| compound | symmetry | case | functional | N(E) within ~0.4 eV of E_F [states/eV per atom] |
|---|---|---|---|---|
| NbPd2Al | P4/mmm | - | r2SCAN meta-GGA | 0.585 |
| Cr₂RhN (chromium rhodium nitride) | P6̄m2 | neutral Cr-site vacancy (V_Cr), 36-atom simulation cell | SOGGA | 0.953 |